crystal, space group, case, method, remark, result
"bare cubic TaN(100), distorted", -, "surface Ta atom (bonded to 5 N, and to F of the adsorbate; 0.5 Å below the adsorbate-free surface's top heavy atom; one of 2 alike) beside reacted NF3 (split into N (on Ta) and 3 × F (on Ta)), coverage 0.65 per nm²", r2SCAN on r2SCAN+rVV10 geometries, "the thin slab distorts; the surface is metastable, as it has a lower form; other products may be lower", "net Bader charge of the tantalum atom in the ground state 2.29 e; net Bader charge of the core-ionized tantalum atom, core-hole charge included 1.79 e"
an extra Ta atom in amorphous Ru50Ta50, -, "relaxed from the largest voids, mean over sites", r²SCAN, a learned potential made the glass, electrons lost by Ta at its resting site (Bader analysis) 0.71 e; Bader volume of Ta at rest 14.8 Å³; μ(Ta) at the equilibrium site 0.0 μ_B; separation of the tantalum atom from its closest neighbor in the relaxed state 2.50 Å
added Ta atom in a-Ta75Si25, -, "relaxed from the largest voids, site-averaged", r²SCAN, a learned potential made the glass, electrons lost by Ta at its resting site (Bader analysis) 0.28 e; Bader volume of Ta at rest 17.0 Å³; μ(Ta) at the equilibrium site 0.0 μ_B; separation of the tantalum atom from its closest neighbor in the relaxed state 2.59 Å
isolated Ta atom on a suspended pristine 1H-MoS2 monolayer, -, "adsorbed state, relaxed", r2SCAN+rVV10, -, Bader charge of Ta 1.39 e; Hirshfeld magnetic moment of Ta 0.78 μ_B; total spin moment M_tot 1 μ_B; nearest-neighbour Ta–S distance 2.22 Å; nearest-neighbour Ta–Mo distance 3.13 Å
Ir, "Fm-3m, cubic", Ta substituting for Ir at the unstable stacking fault for 1/6[11-2] slip on (111), r²SCAN, -, QTAIM charge of Ta in the site adjacent to the fault plane 1.76 e; nearest-neighbor distance of Ta on the site nearest the fault plane 2.671 Å; Bader charge of Ta far from the fault 1.76 e; dNN(Ta) far from the fault 2.712 Å; ΔV_rel at a site remote from the fault plane 2.8 Å³
uncovered (110) face of molybdenum, -, "Ta atom (in C8H24N4Ta; bonded to 4 N, and to 2 Mo of the surface) of reacted Ta(NMe2)5 (split into C8H24N4Ta (on Mo) and C2H6N (on Mo)), 0.89 nm⁻² coverage", r2SCAN on r2SCAN+rVV10 geometries, other products may be lower, "net Bader charge of the tantalum atom in the ground state 1.86 e; net Bader charge of the core-ionized tantalum atom, core-hole charge included 1.32 e; adsorbate Bader electron gain in the core-hole state (overstates charge transfer) 1.25"
Ru, "P63/mmc, hexagonal", Ta_Ru at the (10-11) CTB, r²SCAN, -, Q_Bader of Ta on the tighter site of the fault plane 1.37 e; Ta nearest-neighbour distance at the tighter fault-plane site 2.552 Å; Bader charge of Ta far from the fault 1.40 e; dNN(Ta) far from the fault 2.677 Å; ΔV_rel at a site remote from the fault plane 4.2 Å³
gaseous (tert-butylimido)tris(diethylamido)tantalum (Ta(NtBu)(NEt2)3), -, "Ta atom (bonded to 4 N), isolated-molecule calculation", r2SCAN on r2SCAN+rVV10 geometries, -, "net Bader charge of the tantalum atom in the ground state 2.40 e; net Bader charge of the core-ionized tantalum atom, core-hole charge included 2.16 e"
uncovered (110) face of tantalum, -, "surface Ta atom (bonded to H and 10 Ta; level with the adsorbate-free surface's top heavy atom; one of 2 alike) beside reacted EtOH (split into C2H5O (on Ta) and H (on Ta)), 0.81 nm⁻² coverage", r2SCAN on r2SCAN+rVV10 geometries, other products may be lower, "net Bader charge of the tantalum atom in the ground state 0.06 e; net Bader charge of the core-ionized tantalum atom, core-hole charge included -0.63 e"
added Ta atom in a-Ti42Si8N50, -, "relaxed from the largest voids, site-averaged", r²SCAN, a learned potential made the glass, electrons lost by Ta at its resting site (Bader analysis) 1.83 e; Bader volume of Ta at rest 13.1 Å³; μ(Ta) at the equilibrium site 0.0 μ_B; separation of the tantalum atom from its closest neighbor in the relaxed state 2.04 Å
α-cristobalite SiO2 (101) with silanol number αOH = 4.9 nm⁻² (single silanols), -, "Ta atom (in C6H21HfN3O4Ta; bonded to 4 O, and to 2 O of the surface) of the adsorbed product of the step Ta-O-H* + Hf(NMe2)4 → Ta-O-Hf(NMe2)3* + HNMe2 (earlier: TaCl5 binds at O-H and loses Cl as HCl, then H2O replaces the grafted group's Cl with OH, releasing HCl (four times)), 0.61 nm⁻² coverage", r2SCAN on r2SCAN+rVV10 geometries, the product may have lower forms, net Bader charge of the tantalum atom in the ground state 2.94 e
bare W(110), -, "Ta atom (in Cl4Ta; bonded to 4 Cl, and to 4 W of the surface) of reacted TaCl5 (split into Cl4Ta (on W) and Cl (on W)), coverage 0.88 per nm²", r2SCAN on r2SCAN+rVV10 geometries, other products may be lower, "net Bader charge of the tantalum atom in the ground state 1.55 e; net Bader charge of the core-ionized tantalum atom, core-hole charge included 1.01 e; adsorbate Bader electron gain in the core-hole state (overstates charge transfer) 1.33"
one tantalum atom on an unsupported 1H-phase NbS2 monolayer with one sulfur vacancy on the upper side, -, "adsorption minimum, atom coming from beneath the sheet", rev-vdW-DF2, -, Bader charge of Ta 1.27 e; Hirshfeld magnetic moment of Ta 0.00 μ_B; total spin moment M_tot 0 μ_B; nearest-neighbour Ta–S distance 2.26 Å; nearest-neighbour Ta–Nb distance 2.91 Å
Ta substituted at the Ti position in non-crystalline Ti47N33O20, -, average over sites, r²SCAN, a learned potential made the glass, Bader charge of Ta 1.86 e; V_Bader(Ta) 12.1 Å³; μ(Ta) 0.0 μ_B; distance from Ta to its nearest neighbor 2.07 Å
gaseous tantalum pentabromide (TaBr5), -, "Ta atom (bonded to 5 Br), isolated molecule", r2SCAN on r2SCAN+rVV10 geometries, -, "net Bader charge of the tantalum atom in the ground state 2.20 e; net Bader charge of the core-ionized tantalum atom, core-hole charge included 1.80 e"
Ta substituted at the W position in non-crystalline W4N, -, average over sites, r²SCAN, a learned potential made the glass, Bader charge of Ta 0.92 e; V_Bader(Ta) 14.3 Å³; μ(Ta) 0.0 μ_B; distance from Ta to its nearest neighbor 2.40 Å